We ran v2-sregTM on γ-TiAl (P4/mmm) (+3% shear strain between [110] and [001]) and found that its average DOS within approximately ±0.2 eV of the Fermi level is 0.871 states/eV per atom and its mean Fermi speed is 3.771 10⁵ m/s. When Pd3In2 (Fddd) is calculated with r²SCAN, the average DOS within approximately ±0.2 eV of the Fermi level is 0.345 states/eV per atom. We ran PBEsol on As₂CeRu₂ (I4/mmm) (+2% equibiaxial strain in (001), other strain components zero) (remark: doubtful) and found that its average DOS within approximately ±0.2 eV of the Fermi level is 2.104 states/eV per atom. We ran r2SCAN+rVV10 on Co₄Sc₂TiZr (P4/mmm) (remark: doubtful) and found that its average DOS within approximately ±0.2 eV of the Fermi level is 0.385 states/eV per atom, its near-E_F spin polarization is 58.45 % and its largest on-site spin moment is 1.254 μ_B. When BiSb₃Y₄ (Cmmm) (at p = 2 GPa) is calculated with r²SCAN, the average DOS within approximately ±0.2 eV of the Fermi level is 0.113 states/eV per atom. When L1₁-ordered CuPt ((101̄0) biaxial strain, ε = -0.8%) is calculated with r²SCAN, the average DOS within approximately ±0.2 eV of the Fermi level is 0.393 states/eV per atom, the mean Fermi speed is 7.911 10⁵ m/s, the E_strain is 2.133 meV per atom and the average in-plane stress (tensile positive) is -2.983 GPa. When NPdSSc (P4/mmm) (with the lattice vectors of ScNiNS) is calculated with r²SCAN, the average DOS within approximately ±0.2 eV of the Fermi level is 0.230 states/eV per atom and the mean Fermi speed is 9.077 10⁵ m/s. When AgCu₂Pt₂ (I4mm) is calculated with LDA, the average DOS within approximately ±0.2 eV of the Fermi level is 0.722 states/eV per atom. When Hf2Rh2Zn (Immm) is calculated with vdW-DF-C09, the average DOS within approximately ±0.2 eV of the Fermi level is 0.706 states/eV per atom. We ran WC on Co3Ti2Si (P-3m1) and found that its average DOS within approximately ±0.2 eV of the Fermi level is 0.887 states/eV per atom, its near-E_F spin polarization is -0.27 % and its largest on-site spin moment is 0.857 μ_B. When ordered Sn₀.₅Si₀.₁₂₅Ge₀.₃₇₅ (Pmm2) is calculated with optB86b-vdW, the average DOS within approximately ±0.2 eV of the Fermi level is 0.119 states/eV per atom. When In₃Te₂ (R3̄m) (at p = 1 GPa) is calculated with PBEsol, the average DOS within approximately ±0.2 eV of the Fermi level is 0.329 states/eV per atom. We ran mTASK on WC-type ruthenium monoboride and found that its average DOS within approximately ±0.2 eV of the Fermi level is 0.238 states/eV per atom and its mean Fermi speed is 7.661 10⁵ m/s. We ran r2SCAN-L on Co₂MoPt (P4/mmm) and found that its average DOS within approximately ±0.2 eV of the Fermi level is 1.118 states/eV per atom, its mean Fermi speed is 2.608 10⁵ m/s, its near-E_F spin polarization is 39.97 % and its largest on-site spin moment is 0.820 μ_B. When Zr5Au3 (P4/mmm) is calculated with rev-vdW-DF2, the average DOS within approximately ±0.2 eV of the Fermi level is 0.772 states/eV per atom. We ran r²SCAN on Pt₇Zr₂ (C2/m) and found that its average DOS within approximately ±0.2 eV of the Fermi level is 0.587 states/eV per atom. We ran PBEsol on MnSbTi (P4/nmm) (shear strain of +3.38% between the [001] and [100] directions) and found that its average DOS within approximately ±0.2 eV of the Fermi level is 0.576 states/eV per atom, its E_strain is 1.435 meV per atom and its tangential stress is 0.787 GPa. We ran r²SCAN on ordered Y₂Se₀.₅Te₂.₅ (C2/m) and found that its average DOS within approximately ±0.2 eV of the Fermi level is 0.067 states/eV per atom, its modulus of rigidity (Hill average) is 20.11 GPa, its E_Hill is 50.32 GPa, its Poisson's ratio (Voigt–Reuss–Hill average) is 0.251, its longitudinal sound velocity v_l (polycrystalline) is 3.405 km s⁻¹ and its isotropic aggregate V_S is 1.963 km s⁻¹. We ran PBEsol on Ni2Cu4Al (R3m) (-0.8% biaxial strain in the (0001) plane) and found that its average DOS within approximately ±0.2 eV of the Fermi level is 0.636 states/eV per atom, its largest on-site spin moment is 0.270 μ_B, its E_strain is 1.567 meV per atom and its average in-plane stress (tensile positive) is -2.749 GPa. When Hf₂S₂Se₄Ta (P3m1) (uniaxial [0001] strain of +0.8%) is calculated with vdW-DF-C09, the average DOS within approximately ±0.2 eV of the Fermi level is 0.306 states/eV per atom. When Mn₆SnZn (P6̄m2) (with the lattice vectors of Mn₆ZnGe) is calculated with PBEsol, the average DOS within approximately ±0.2 eV of the Fermi level is 1.374 states/eV per atom, the near-E_F spin polarization is 59.79 % and the largest on-site spin moment is 1.005 μ_B. We ran WC on PtRu₈ (I4/mmm) and found that its average DOS within approximately ±0.2 eV of the Fermi level is 1.060 states/eV per atom. When LaMnNP (P4/nmm) (-1.5% biaxial strain in the (001) plane) is calculated with HSE06, the average DOS within approximately ±0.2 eV of the Fermi level is 0.089 states/eV per atom, the near-E_F spin polarization is 22.02 % and the largest on-site spin moment is 2.138 μ_B. When aluminium antimonide (AlSb) (R3̄m) (at p = 2 GPa) is calculated with WC, the average DOS within approximately ±0.2 eV of the Fermi level is 0.520 states/eV per atom and the mean Fermi speed is 13.51 10⁵ m/s. We ran optB88-vdW on GeNi₄Zn₂Zr (P4/mmm) and found that its average DOS within approximately ±0.2 eV of the Fermi level is 0.637 states/eV per atom. We ran r²SCAN on B1 tin monocarbide and found that its average DOS within approximately ±0.2 eV of the Fermi level is 0.395 states/eV per atom, its mean Fermi speed is 6.589 10⁵ m/s and its energy difference ΔE with respect to the R3m phase is 527.2 meV per atom. We ran LDA on perovskite-type CMn₄ (uniaxial [001] strain of +3.6%) (remark: doubtful: the run may have ended in a false, metastable or unconverged electronic or spin state) and found that its average DOS within approximately ±0.2 eV of the Fermi level is 1.352 states/eV per atom and its largest on-site spin moment is 0.002 μ_B. We ran PBEsol on ReTaW₅ (Fmm2) and found that its average DOS within approximately ±0.2 eV of the Fermi level is 0.604 states/eV per atom, its modulus of rigidity (Hill average) is 137.8 GPa, its E_Hill is 360.4 GPa, its Poisson's ratio (Voigt–Reuss–Hill average) is 0.308, its longitudinal sound velocity v_l (polycrystalline) is 5.065 km s⁻¹ and its isotropic aggregate V_S is 2.668 km s⁻¹. We ran optB88-vdW on As₄CaLi₂Zr (P4mm) ((110) biaxial strain, ε = +0.75%) and found that its average DOS within approximately ±0.2 eV of the Fermi level is 0.345 states/eV per atom, its E_strain is 0.796 meV per atom and its average in-plane stress (tensile positive) is 0.850 GPa. We ran HSE06 on Al₃Cr₄Ta (P4/mmm) and found that its average DOS within approximately ±0.2 eV of the Fermi level is 0.266 states/eV per atom, its near-E_F spin polarization is -36.92 % and its largest on-site spin moment is 3.260 μ_B. When Al₃NiRu₂U₃ (P6̄2m) is calculated with PBEsol, the average DOS within approximately ±0.2 eV of the Fermi level is 1.812 states/eV per atom, the near-E_F spin polarization is 56.92 % and the largest on-site spin moment is 1.324 μ_B. We ran LDA on GaSn₃ (Pm3̄m) and found that its average DOS within approximately ±0.2 eV of the Fermi level is 0.552 states/eV per atom.